Calculated properties

Cd4ZnS5 (R3m)
functional: Boltzmann transport with scattering in proportion to the density of states (r2SCAN's bands fitted to HSE06's, with spin-orbit coupling)
p-type Seebeck coefficient S (p = 10²¹ cm⁻³, T = 600 K, τ⁻¹ ∝ DOS): 68 μV/K

Cd4ZnTe5 (R3m), temperature: 600, bands: hse06, doping: 21
functional: Boltzmann transport with scattering in proportion to the density of states (r2SCAN's bands fitted to HSE06's, without spin-orbit coupling)
p-type Seebeck coefficient S (p = 10²¹ cm⁻³, T = 600 K, τ⁻¹ ∝ DOS): 51.7 μV/K

ordered Cd0.8Zn0.2Se (#160), temperature: 600, bands: hse06, doping: 21
functional: Boltzmann transport with scattering in proportion to the density of states (r2SCAN's bands fitted to HSE06's, without spin-orbit coupling)
p-type Seebeck coefficient S (p = 10²¹ cm⁻³, T = 600 K, τ⁻¹ ∝ DOS): 65.9 μV/K